* SrSiN2 in No. 14, n-type carriers: HSE06 + spin-orbit coupling S (300 K, doping 1e+18 cm⁻³) -385 uV/K, S (300 K, doping 1e+19 cm⁻³) -197 uV/K, S (300 K, doping 1e+20 cm⁻³) -67 uV/K, S (300 K, doping 1e+21 cm⁻³) -43 uV/K
* Ba2Zn7F18 in No. 2, n-type carriers: HSE06 + spin-orbit coupling S (300 K, doping 1e+18 cm⁻³) -402 uV/K, S (300 K, doping 1e+19 cm⁻³) -211 uV/K, S (300 K, doping 1e+20 cm⁻³) -67 uV/K
* Sr2ScSbO6 in No. 14, holes in the valence band: HSE06 + spin-orbit coupling S (300 K, doping 1e+18 cm⁻³) 743 uV/K, S (300 K, doping 1e+19 cm⁻³) 544 uV/K, S (300 K, doping 1e+20 cm⁻³) 347 uV/K, S (300 K, doping 1e+21 cm⁻³) 158 uV/K
* BaSn(PO4)2 in C2/m, electrons: HSE06 + spin-orbit coupling S (300 K, doping 1e+18 cm⁻³) -434 uV/K, S (300 K, doping 1e+19 cm⁻³) -242 uV/K, S (300 K, doping 1e+20 cm⁻³) -87 uV/K, S (300 K, doping 1e+21 cm⁻³) -25 uV/K
* Ca3Ga2As4 in Pnnm, holes: HSE06 + spin-orbit coupling S (300 K, doping 1e+18 cm⁻³) 330 uV/K, S (300 K, doping 1e+19 cm⁻³) 157 uV/K, S (300 K, doping 1e+20 cm⁻³) 64 uV/K, S (300 K, doping 1e+21 cm⁻³) 31 uV/K
* LaInPO in No. 166, holes in the valence band: r²SCAN + spin-orbit coupling S (300 K, doping 1e+18 cm⁻³) 602 uV/K, S (300 K, doping 1e+19 cm⁻³) 404 uV/K, S (300 K, doping 1e+20 cm⁻³) 209 uV/K, S (300 K, doping 1e+21 cm⁻³) 55 uV/K
* ZnInGaTeS3 in No. 1, holes in the valence band: HSE06 + spin-orbit coupling S (300 K, doping 1e+18 cm⁻³) 541 uV/K, S (300 K, doping 1e+19 cm⁻³) 349 uV/K, S (300 K, doping 1e+20 cm⁻³) 190 uV/K, S (300 K, doping 1e+21 cm⁻³) 75 uV/K
* YScGe2O7 in No. 5, n-type carriers: HSE06 + spin-orbit coupling S (300 K, doping 1e+18 cm⁻³) -398 uV/K, S (300 K, doping 1e+19 cm⁻³) -208 uV/K, S (300 K, doping 1e+20 cm⁻³) -65 uV/K